DFT results

Task: estimate the PET-OMAD-S (machine-learned potential) result for Nb1 Re1 Si4 (C2/m) ((001)-plane biaxial strain: +1.6%).
Answer: E_strain 8.573 meV atom⁻¹ and average in-plane stress (σ_xx + σ_yy)/2 (tensile > 0) 6.143 GPa

Task: estimate the GFN1-xTB (tight binding) result for ordered GaAs₀.₈Sb₀.₂ (R3m) (ε_[0001] = -2.4%, uniaxial).
Answer: E_strain 4.239 meV atom⁻¹ and uniaxial stress (+ tensile, − compressive) -2.245 GPa

Q: What does PET-MAD-S 1.6+D3(BJ) (machine-learned potential) give for 21R-carborundum (R3m) (applied [112̄0]–[11̄00] shear of +2.25%)?
A: The E_strain is 2.670 meV atom⁻¹ and the τ_shear is 3.834 GPa.

Task: estimate the PBEsol result for ordered Sn₀.₅Ge₂.₅N₄ (Pm) ((001)-plane biaxial strain: -2.4%).
Answer: E_strain 13.19 meV atom⁻¹ and average in-plane stress (σ_xx + σ_yy)/2 (tensile > 0) -6.780 GPa